1. Sc2Ru3Sn5 [I-43m, cubic]: r²SCAN number of electrons in occupied 3d states per Sc atom 1.8, centre of gravity of the occupied Sc 3d states with respect to the Fermi energy -1.77 eV, number of electrons in occupied 4d states per Ru atom 7.6, centre of gravity of the occupied Ru 4d states with respect to the Fermi energy -2.03 eV, number of electrons in occupied 5s states per Sn atom 1.4, centre of gravity of the occupied Sn 5s states with respect to the Fermi energy -7.43 eV
2. HoHP4O12 [P21/c]: r²SCAN number of electrons in occupied 2p states per O atom 5.0, barycentre of the filled part of the O 2p band referenced to the valence band edge Ev -2.83 eV
3. NiPd12In3 [P4/mmm, tetragonal]: r²SCAN number of electrons in occupied 3d states per Ni atom 8.7, centre of gravity of the occupied Ni 3d states with respect to the Fermi energy -1.76 eV, number of electrons in occupied 4d states per Pd atom 9.3, centre of gravity of the occupied Pd 4d states with respect to the Fermi energy -2.56 eV, number of electrons in occupied 5s states per In atom 1.1, centre of gravity of the occupied In 5s states with respect to the Fermi energy -6.04 eV
4. NaCm(SO4)2 [P-1, triclinic]: r²SCAN per-atom curium 6d orbital population (occupied states) 1.1, center of gravity of occupied Cm 6d states relative to the valence band edge Ev -4.31 eV, per-atom curium 5f orbital population (occupied states) 7.1, center of gravity of occupied Cm 5f states relative to the valence band edge Ev -0.65 eV, number of electrons in occupied 3p states per S atom 1.2, barycentre of the filled part of the S 3p band referenced to the valence band edge Ev -6.39 eV
5. FrMo(SO4)2 [P-3, trigonal]: r2SCAN+U number of electrons in occupied 4d states per Mo atom 4.0, barycentre of the filled part of the Mo 4d band referenced to the valence band edge Ev -2.72 eV, number of electrons in occupied 3p states per S atom 1.2, barycentre of the filled part of the S 3p band referenced to the valence band edge Ev -7.35 eV, number of electrons in occupied 2p states per O atom 4.9, barycentre of the filled part of the O 2p band referenced to the valence band edge Ev -4.09 eV
6. Cu4Au5Ga2 [C2/m, monoclinic]: r²SCAN number of electrons in occupied 3d states per Cu atom 9.8, centre of gravity of the occupied Cu 3d states with respect to the Fermi energy -2.81 eV, number of electrons in occupied 5d states per Au atom 9.7, centre of gravity of the occupied Au 5d states with respect to the Fermi energy -5.07 eV, number of electrons in occupied 4s states per Ga atom 1.4, centre of gravity of the occupied Ga 4s states with respect to the Fermi energy -6.87 eV
7. LiPd3Ga [Cmcm, orthorhombic]: r²SCAN number of electrons in occupied 4d states per Pd atom 9.4, centre of gravity of the occupied Pd 4d states with respect to the Fermi energy -2.99 eV, number of electrons in occupied 4s states per Ga atom 1.2, centre of gravity of the occupied Ga 4s states with respect to the Fermi energy -7.16 eV, number of electrons in occupied 4p states per Ga atom 2.2, centre of gravity of the occupied Ga 4p states with respect to the Fermi energy -3.71 eV
8. InNpO4(OH)2 [P-1, triclinic]: r²SCAN number of electrons in occupied 5f states per Np atom 3.5, barycentre of the filled part of the Np 5f band referenced to the valence band edge Ev -2.09 eV, number of electrons in occupied 2p states per O atom 4.6, barycentre of the filled part of the O 2p band referenced to the valence band edge Ev -2.48 eV, number of electrons in occupied 1s states per H atom 0.3, barycentre of the filled part of the H 1s band referenced to the valence band edge Ev -5.49 eV
9. Sc8CSe3S3 [R-3m, rhombohedral]: r²SCAN number of electrons in occupied 3p states per S atom 4.7, centre of gravity of the occupied S 3p states with respect to the Fermi energy -5.64 eV
10. YMgRh2 [P4/mmm, tetragonal]: r²SCAN number of electrons in occupied 4d states per Y atom 2.1, centre of gravity of the occupied Y 4d states with respect to the Fermi energy -2.29 eV, number of electrons in occupied 4d states per Rh atom 8.6, centre of gravity of the occupied Rh 4d states with respect to the Fermi energy -2.02 eV
11. K2TlVCl6 [P-1]: r2SCAN+U+rVV10 number of electrons in occupied 3p states per K atom 6.0, barycentre of the filled part of the K 3p band referenced to the valence band edge Ev -12.34 eV, number of electrons in occupied 6s states per Tl atom 1.9, barycentre of the filled part of the Tl 6s band referenced to the valence band edge Ev -3.24 eV, number of electrons in occupied 6p states per Tl atom 0.8, number of electrons in occupied 3d states per V atom 3.4
12. Mg2IrAu [Fm-3m, cubic]: r²SCAN number of electrons in occupied 5d states per Ir atom 8.7, centre of gravity of the occupied Ir 5d states with respect to the Fermi energy -2.14 eV, number of electrons in occupied 5d states per Au atom 9.8, centre of gravity of the occupied Au 5d states with respect to the Fermi energy -5.34 eV